At the r2SCAN level, monoclinic ordered In₃P₀.₅Sb₁.₅Bi (Cm) shows an avg. NN distance at the Bi site (4 neighbors) of 2.882 angstrom.